- alpha-quartz silica (P3221, no. 154), C–P complex (C_Si–P_Si), charge +1, atom: P with 4 O at 1.47 to 1.58 Å, part of the defect: r²SCAN P Bader charge q (ground state) 3.76 e
- hexagonal gallium nitride, P–vacancy complex (P_N–V_N), charge -1, atom: P with 4 Ga at 2.22 to 2.29 Å, part of the defect: r²SCAN P Bader charge q (ground state) -1.04 e
- copper dialuminide (I4/mcm, no. 140), P interstitial defect, most stable position, P coordination: 4 Al: r²SCAN Bader charge on P -2.09 e, Bader atomic volume of phosphorus 23.9 Å³
- 4H-silicon carbide (P63mc, no. 186), P–P complex (P_C–P_Si), 4H polytype, charge 0, on the C site with 4 Si at 1.88 to 1.90 Å and the Si site with 4 C at 1.88 to 1.89 Å, atom: P with 3 C at 1.81 to 1.82 Å, 1 P at 2.40 Å and 3 Si at 2.54 to 2.55 Å, part of the defect: r²SCAN P Bader charge q (ground state) 1.37 e
- zinc-blende indium phosphide, substitutional Zr on the In site, charge +1, atom: P with 1 Zr at 2.53 Å and 3 In at 2.60 Å, 2.5 Å from the defect: r²SCAN P Bader charge q (ground state) -1.04 e, Δq_Bader(P) relative to the pristine bulk -0.22 e